According to DFT (r2SCAN), Cu at an interstitial site (Cu<sub>i</sub>) in m-hafnium(IV) oxide (net spin 0 μB at charge +1 and 1 μB at charge 0) (remark: one charge is never the lowest (negative U); such energies were too low in their lab check) has a Franck-Condon photoionization energy for electron release from charge 0 of 1.61 eV.
At the DFT (r2SCAN) level, Rh at an interstitial site (Rh<sub>i</sub>) in alpha-gallium mononitride (net spin 2 μB at charge +1 and 1 μB at charge 0) (remark: such energies were too low in their lab check) shows a Franck-Condon photoionization energy for electron release from charge 0 of 1.74 eV and a photon energy of vertical emission on hole capture at charge 0, if radiative of 0.62 eV.
At the DFT (r2SCAN) level, Si-site Ir (Ir<sub>Si</sub>) in β-trisilicon tetranitride (No. 176) (net spin 1 μB at charge -4 and 0 μB at charge -5) (remark: an unsure charge correction; such energies were too low in their lab check) shows a Franck-Condon photoionization energy for electron release from charge -5 of 0.93 eV and a photon energy of vertical emission on hole capture at charge -5, if radiative of 4.05 eV.
According to DD-r²SCAN, a vacancy of Ga in InGaZnO4 (P2/m) (with its cations ordered, net spin 1 μB at charge 0 and 0 μB at charge -1) (remark: one charge is never the lowest (negative U); the same atoms are lower as another defect; such values missed their lab check) has a Franck-Condon photoionization energy for electron release from charge -1 of 3.13 eV, a photon energy of vertical emission on hole capture at charge -1, if radiative of 0.95 eV and a vertical absorption energy for exciting a valence band electron to the defect at charge 0 of 4.07 eV.
According to hybrid DFT (HSE06), N at an interstitial site (N<sub>i</sub>) in β-gallium sesquioxide (No. 12) (net spin 1 μB at charge +2 and 2 μB at charge +1, in a metastable form at charge +2) (remark: the host also self-traps holes; such energies were too low in their lab check) has a vertical absorption energy for exciting a valence band electron to the defect at charge +2 of 3.13 eV.
At the DD-r²SCAN level, interstitial Fe in alpha-quartz SiO2 (P3221) (net spin 3 μB at charge +1 and 4 μB at charge 0, in a metastable form at charge 0) (remark: such values missed their lab check) shows a Franck-Condon photoionization energy for electron release from charge 0 of 4.85 eV and a photon energy of vertical emission on hole capture at charge 0, if radiative of 5.73 eV.
According to hybrid DFT (HSE06), Zr-site Hg (Hg<sub>Zr</sub>) in monoclinic zirconium(IV) oxide (net spin 0 μB at charge +2 and 1 μB at charge +1) (remark: the host also self-traps holes; such energies were too low in their lab check) has a vertical absorption energy for exciting a valence band electron to the defect at charge +2 of 1.77 eV.
At the hybrid DFT (HSE06) level, a vacancy of Ga in CuAu-I ordered InGaAs2 (P-4m2) (net spin 1 μB at charge -2 and 0 μB at charge -3) (remark: such energies were too low in their lab check) shows a Franck-Condon photoionization energy for electron release from charge -3 of 0.19 eV and a photon energy of vertical emission on hole capture at charge -3, if radiative of 0.44 eV.
At the DFT (r2SCAN) level, a vacancy on the O sublattice (V<sub>O</sub>) in disilicon dinitride oxide (No. 36) (net spin 1 μB at charge -1 and 0 μB at charge -2) (remark: a lower electronic state was found; such energies were too low in their lab check) shows a Franck-Condon photoionization energy for electron release from charge -2 of 1.64 eV and a photon energy of vertical emission on hole capture at charge -2, if radiative of 3.99 eV.
According to hybrid DFT (HSE06), Cl at an interstitial site (Cl<sub>i</sub>) in diamond cubic elemental silicon (net spin 0 μB at charge +1 and 1 μB at charge 0) (remark: depends on the cell's size; such energies were too low in their lab check) has a Franck-Condon photoionization energy for electron release from charge 0 of 0.10 eV, a photon energy of vertical emission on hole capture at charge 0, if radiative of 1.04 eV and a vertical absorption energy for exciting a valence band electron to the defect at charge +1 of 1.10 eV.
According to hybrid DFT (HSE06), interstitial C (C<sub>i</sub>) in 4H-carborundum (net spin 2 μB at charge 0 and 1 μB at charge -1, in a metastable form at charge 0) (remark: such energies were too low in their lab check) has a Franck-Condon photoionization energy for electron release from charge -1 of 1.74 eV and a photon energy of vertical emission on hole capture at charge -1, if radiative of 1.40 eV.
According to HISS, a vacancy on the O sublattice (V<sub>O</sub>) in hafnon (hafnium(IV) silicate) (net spin 0 μB at charge 0 and 1 μB at charge -1) (remark: one charge is never the lowest (negative U); such values missed their lab check) has a Franck-Condon photoionization energy for electron release from charge -1 of 2.80 eV, a photon energy of vertical emission on hole capture at charge -1, if radiative of 5.41 eV and a vertical absorption energy for exciting a valence band electron to the defect at charge 0 of 8.17 eV.